Compound & System & Method & Remark & d$_{min}$(Au-Au) in the cluster [angstrom] & Shortest distance to a surface O atom [angstrom] & Bader net charge on the supported cluster (positive = electron-deficient) [e] & net Hirshfeld spin moment of the cluster [μ_B] & Adhesion energy relative to the free cluster frozen in its supported geometry (positive = bound) [eV] \\
\hline
Au_6 adsorbed on pristine rutile TiO$_{2}$(110) & minimum-energy piled-up or vertical arrangement & r2SCAN+rVV10 & depends on the slab's thickness & 2.59 & 2.42 & 0.13 & 0.0 & 2.64 \\